## hydroxylated monoclinic HfO2(001), with 7.6 bridging OH per nm², then modified (added HF: 0.9 per nm²), recoil ejection of F from the surface, PKA: F with 1 F–Hf bond to the surface, depth from topmost atom: 0.08 Å, E_PKA = 8.409 eV, direction: outward normal, cell: 1.06 nm², temperature: 0 K, one trajectory
r2SCAN molecular dynamics results
remark: the fragment may still share charge with the slab where its flight was stopped
force on fluorine directed back towards the surface at 5.95 fs: 2.55 eV/Å
force on fluorine directed back towards the surface at 12.42 fs: 2.25 eV/Å
force on fluorine directed back towards the surface at 18.31 fs: 1.78 eV/Å
force on fluorine directed back towards the surface at 25.99 fs: 1.35 eV/Å
force on fluorine directed back towards the surface at 34.31 fs: 0.92 eV/Å
force on fluorine directed back towards the surface at 41.67 fs: 0.73 eV/Å